First-principles data

alpha-quartz SiO2 (space group P3221), Ge on Si's site next to interstitial Cu, charge +1, atom: O with 1 Si at 1.66 Å, 1 Ge at 1.79 Å and 1 Cu at 1.92 Å, 1.8 Å from the defect
functional: HSE06 ΔSCF on r²SCAN geometries
remark: such values missed their lab check
binding-energy shift of the O 1s photoemission peak from its position in the defect-free material: 1.53 eV

amorphous Al2O3 on β-Ga2O3(-201), O atom (bonded to 1 H at 0.97 Å and 3 Al at 1.97 to 2.02 Å; bonded to the added H; 0.9 Å into the amorphous Al2O3 from the interface) at interstitial H (charge +1; 0.5 Å into the amorphous Al2O3 from the interface) in a stack
functional: PBEsol ΔSCF on HSE06 geometries
remark: atoms' shifts narrowly missed their lab check; one small model of the interface; the glass has partly ordered; includes this model's interface dipole
O 1s core-level shift relative to the mean line in defect-free β-Ga<sub>2</sub>O<sub>3</sub>: 2.44 eV
initial-state part of the O 1s shift (relative to the mean line inside the β-Ga2O3 without the defect): 1.20 eV
final-state (screening) part of the O 1s shift (relative to the mean line inside the β-Ga2O3 without the defect): 1.24 eV

In<sub>2</sub>O<sub>3</sub> in the amorphous phase, O atom (of a hydroxyl; neighbours In at 2.21 Å (which has 5 O), In at 2.30 Å (5 O), In at 2.37 Å (6 O); H at 0.988 Å; 0.99 Å from the defect) at interstitial H (charge -1; as a hydroxyl; nearest metals In at 2.3 Å, In at 2.6 Å, In at 2.7 Å, In at 2.9 Å and In at 3.0 Å)
functional: LAK ΔSCF on r²SCAN geometries
remark: a learned potential made the glass; metals trap two of the electrons, and in HSE06 such forms are almost never as stable as charge +1; includes a lasting rearrangement of the glass; without the cell's charged background, about 0.2 eV higher per unit of positive charge
O 1s core-level binding energy shift relative to the O average in the defect-free film: 1.42 eV

amorphous SiO<sub>2</sub> capped with amorphous ZrO<sub>2</sub>, O atom (bonded to 1 Si at 1.61 Å and 1 Zr at 1.94 Å with an angle of 136°; 2.8 Å from the defect's centre; 0.4 Å into the amorphous SiO2 from the interface) at an O vacancy (charge 0; 0.3 Å into the amorphous ZrO2 from the interface) in a stack
functional: PBEsol ΔSCF on HSE06 geometries
remark: atoms' shifts narrowly missed their lab check; one small model of the interface
O 1s core-level shift (CLS) referenced to the same atom in the defect-free cell: -0.12 eV
O 1s ΔBE, initial-state part (with defect minus without, same atom): 0.05 eV
O 1s chemical shift due to final-state effects, relative to the same atom in the defect-free system: -0.17 eV

hafnon (HfSiO<sub>4</sub>), fluorine-vacancy pair (F<sub>O</sub>–V<sub>Si</sub>), charge -3, atom: O with 2 Hf at 1.92 to 1.97 Å, 1.8 Å from the defect
functional: PBEsol ΔSCF on r²SCAN geometries
remark: such values missed their lab check
binding-energy shift of the O 1s photoemission peak from its position in the defect-free material: -3.02 eV

indium zinc oxide (amorphous, 1 In per 2 Zn), O atom (neighbours Zn at 1.93 Å (which has 3 O), Zn at 1.96 Å (4 O), Zn at 1.98 Å (4 O), In at 2.25 Å (6 O); 2.52 Å from the defect) at interstitial H (charge -1; as H on metal; nearest metals Zn at 1.9 Å, In at 1.9 Å, Zn at 1.9 Å, Zn at 3.2 Å and Zn at 3.2 Å)
functional: HSE06 ΔSCF on r²SCAN geometries
remark: not checked against measurements; a learned potential made the glass; usually not the lowest form at this charge; includes a lasting rearrangement of the glass; without the cell's charged background, about 0.2 eV higher per unit of positive charge
O 1s core-level binding energy shift relative to the O average in the defect-free film: -0.07 eV

amorphous In<sub>3</sub>GaZn<sub>2</sub>O<sub>8</sub> capped with amorphous HfO<sub>2</sub>, O atom (bonded to 3 Hf at 2.04 to 2.15 Å; 4.3 Å into the amorphous HfO2 from the interface) in a stack
functional: HSE06 ΔSCF
remark: atoms' shifts narrowly missed their lab check; one small model of the interface
O 1s core-level shift with respect to the mean binding energy in the a-HfO<sub>2</sub> interior: 0.08 eV

amorphous In<sub>3</sub>GaZn<sub>2</sub>O<sub>8</sub> capped with amorphous Al<sub>2</sub>O<sub>3</sub>, O atom (bonded to 1 Zn at 1.98 Å and 3 In at 2.11 to 2.34 Å; 4.7 Å from the defect's centre; 2.4 Å into the amorphous In3GaZn2O8 from the interface) at an O vacancy (charge 0; 5.2 Å into the amorphous In3GaZn2O8 from the interface) in a stack
functional: PBEsol ΔSCF on HSE06 geometries
remark: atoms' shifts narrowly missed their lab check; one small model of the interface
O 1s core-level shift (CLS) referenced to the same atom in the defect-free cell: 0.33 eV
O 1s ΔBE, initial-state part (with defect minus without, same atom): 0.32 eV
O 1s chemical shift due to final-state effects, relative to the same atom in the defect-free system: 0.01 eV

SiO<sub>2</sub>/Si(001), O atom (bonded to 2 Si at 1.59 to 1.66 Å with an angle of 152°; 3.5 Å from the defect's centre; 0.7 Å into the Si from the interface) at P on Si's site with added H (charge +2; 2.7 Å into the Si from the interface) in a stack
functional: r²SCAN ΔSCF on HSE06 geometries
remark: atoms' shifts narrowly missed their lab check; one small model of the interface
O 1s core-level shift (CLS) referenced to the same atom in the defect-free cell: 1.31 eV

amorphous In-Ga-Zn oxide (In:Ga:Zn = 5:1:3), O atom (neighbours Ga at 1.83 Å (which has 4 O), In at 2.07 Å (6 O), In at 2.17 Å (4 O), In at 2.37 Å (6 O); 3.84 Å from the defect) at an O vacancy holding one H (charge -1; as H on metal; the missing O was bonded to 2 In and 2 Zn; nearest metals Zn at 1.7 Å, Zn at 2.0 Å, In at 2.3 Å, In at 2.4 Å and Ga at 3.5 Å)
functional: r²SCAN ΔSCF
remark: not checked against measurements; a learned potential made the glass; it may ionize in a larger cell; metals trap two of the electrons, and in HSE06 such forms are almost never as stable as charge +1; without the cell's charged background, about 0.2 eV higher per unit of positive charge
O 1s core-level binding energy shift relative to the O average in the defect-free film: 0.02 eV

4H-SiC(1-100)/SiO<sub>2</sub> interface structure, O atom (bonded to 1 C at 1.26 Å and 1 Si at 1.74 Å with an angle of 134°; bonded to the added C; 1.2 Å into the amorphous SiO2 from the interface) at interstitial C (charge 0; 1.1 Å into the amorphous SiO2 from the interface) in a stack
functional: r²SCAN ΔSCF on HSE06 geometries
remark: atoms' shifts narrowly missed their lab check; one small model of the interface
O 1s core-level shift (CLS) referenced to the same atom in the defect-free cell: 1.68 eV

pristine (1-102) facet of α-phase Al<sub>2</sub>O<sub>3</sub>, O atom (bonded to H and C, and to Al of the surface) of intact adsorbed acetic acid, adsorbed at a surface density of 0.82 × 10¹⁴ per cm²
functional: r²SCAN ΔSCF on r²SCAN+rVV10 geometries
remark: not checked against measurements; at best metastable, as a reacted form is lower
BE(O 1s) − BE(O 1s of O bonded to H and C in gaseous AcOH): -1.56 eV
initial-state effect on the oxygen 1s binding-energy shift with respect to O bound to H and C in gas-phase AcOH: 0.13 eV
final-state (screening) part of the O 1s shift relative to O bonded to H and C in gaseous AcOH: -1.69 eV

amorphous indium gallium zinc oxide with an atomic ratio of In:Ga:Zn = 2:3:1, O atom (neighbours Zn at 1.96 Å (which has 4 O), In at 2.06 Å (5 O), In at 2.10 Å (5 O); 2.63 Å from the defect) at an O vacancy (charge 0; the missing O was bonded to 2 Ga and 1 Zn; nearest metals Ga at 1.5 Å, Zn at 1.8 Å, In at 2.5 Å, Ga at 3.0 Å and Zn at 3.2 Å)
functional: r²SCAN ΔSCF
remark: not checked against measurements; a learned potential made the glass
O 1s core-level binding energy shift relative to the O average in the defect-free film: -1.01 eV

bare In<sub>0.5</sub>Ga<sub>0.5</sub>As(110) surface, O atom (in OH; bonded to H, and to As of the surface; donating an H bond to O) of reacted H2O2 (split into OH (on As) and OH (on Ga)), adsorbed at a surface density of 0.69 × 10¹⁴ per cm²
functional: PBEsol ΔSCF on r²SCAN+rVV10 geometries
remark: not checked against measurements; the alloy is an ordered stand-in; other products may be lower
O 1s core-level shift (CLS) referenced to the O with H and O as bonded neighbors in isolated gas-phase H<sub>2</sub>O<sub>2</sub>: -5.36 eV

baddeleyite-type HfO<sub>2</sub>, lanthanum-tin pair (La<sub>Hf</sub>–Sn<sub>Hf</sub>), charge -1, atom: O with 3 Hf at 2.04 to 2.16 Å, 2.7 Å from the defect
functional: PBEsol ΔSCF on r²SCAN geometries
remark: such values missed their lab check
O 1s BE shift referenced to the same crystallographic site in the pristine host: -0.86 eV
ΔE<sub>B</sub>(O 1s) relative to the perfect-crystal O site average: -0.62 eV

amorphous indium gallium zinc oxide with an atomic ratio of In:Ga:Zn = 5:1:6, O atom (of a hydroxyl; neighbours Zn at 2.03 Å (which has 4 O), In at 2.28 Å (5 O), In at 2.28 Å (5 O); H at 0.986 Å; 0.99 Å from the defect) at an O vacancy holding two H (charge 0; as one H on metal and a hydroxyl; the missing O was bonded to 2 In and 1 Ga; nearest metals Ga at 1.9 Å, In at 2.3 Å, In at 2.5 Å, Zn at 3.2 Å and Zn at 3.8 Å)
functional: HSE06 ΔSCF on r²SCAN geometries
remark: a learned potential made the glass; it may ionize in a larger cell
O 1s core-level binding energy shift relative to the O average in the defect-free film: 1.17 eV